Simulation summary

[PET-MAD-S 1.6 (machine-learned potential)] InGa2PBi2 (I-4m2) (remark: without LO-TO splitting): highest optical phonon frequency at Γ = 292 1/cm
[SevenNet-l3i5 (machine-learned potential)] Li5SbO5 (C2/m) (remark: without LO-TO splitting): highest optical phonon frequency at Γ = 674 1/cm
[GGA-PBEsol] Al2PAs (R3m), +3% uniaxial strain along [0001] (remark: without LO-TO splitting): highest optical phonon frequency at Γ = 406 1/cm
[SevenNet-0+D3(BJ) (machine-learned potential)] Sb2SSeI2 (Pmn21) (remark: without LO-TO splitting): highest optical phonon frequency at Γ = 266 1/cm
[SevenNet-l3i5 (machine-learned potential)] Sc2InAlN4 (P2/m) (remark: without LO-TO splitting): highest optical phonon frequency at Γ = 676 1/cm
[LDA] VAl2 (P6/mmm) (remark: without LO-TO splitting): highest optical phonon frequency at Γ = 422 1/cm
[GGA-PBE] CdHgSTe (R3m), -1.5% biaxial strain in the (0001) plane (remark: without LO-TO splitting): highest optical phonon frequency at Γ = 242 1/cm
[PET-MAD-S 1.6+D3(BJ) (machine-learned potential)] ScGaN2 (R-3m), on the lattice of ScInN2 (remark: without LO-TO splitting): highest optical phonon frequency at Γ = 570 1/cm
[GGA-PBE] CoAl (cobalt aluminide) (P213) (remark: without LO-TO splitting): highest optical phonon frequency at Γ = 403 1/cm
[GGA-PBEsol] BiInBr6, two-dimensional (2D) nanosheet, +4.8% biaxial strain in its plane (remark: without LO-TO splitting): highest optical phonon frequency at Γ = 190 1/cm
[GGA-PBE] LuYOsAu (F-43m) (remark: without LO-TO splitting): highest optical phonon frequency at Γ = 178 1/cm
[r2SCAN+D3(BJ)] InGaS2 (R3m) (remark: without LO-TO splitting): highest optical phonon frequency at Γ = 335 1/cm